Task: estimate the HSE06-D3(BJ)//r²SCAN+rVV10 result for the reaction C2H5* + H* → C2H6(g) (recombinative desorption) at two top atoms that face each other across a trough (Ga-C2H5 and P-H) on otherwise pristine GaP(110) surface (1.25 nm² cell) (remark: its k-points omit Γ, so the gap may be too wide).
Answer: lowest unoccupied energy level of the product slab with respect to vacuum, without any gaseous by-product -3.69 eV

Task: estimate the r²SCAN+rVV10 result for the reaction CH3* + H* → CH4(g) (recombinative desorption) at facing atoms of two dimer rows (Si-CH3 and Ge-H) on otherwise H-covered Si(001)-2×1 (2.36 nm² cell) (remark: its k-points omit Γ, so the gap may be too wide).
Answer: lowest unoccupied energy level of the product slab with respect to vacuum, without any gaseous by-product -4.10 eV

Task: estimate the HSE06-D3(BJ)//r²SCAN+rVV10 result for the etch step (*Si)(*SiH)2SiF + HF(g) + H2O(g) → (*Si)(*SiH)SiF2 + *SiH2 + H2O(g) (HF breaking the Si-Si chain bond, with H2O as the proton's relay) on Si(110) with a single hydrogen atom chemisorbed on each first-layer silicon atom (1.25 nm² cell) (remark: its k-points omit Γ, so the gap may be too wide).
Answer: vacuum-aligned lowest unoccupied level of the product slab, free of gaseous products -3.26 eV